Calculated properties

## KGeVCl6 in P312, (11-20) surface, 9.8 Å film
r²SCAN results
ionization potential: 6.06 eV

## ScAgCuIn in F-43m
r²SCAN+D3(BJ) results
average DOS within approximately ±0.2 eV of the Fermi level: 0.353 states/eV per atom
Fermi-surface average of v_F: 6.300 10⁵ m/s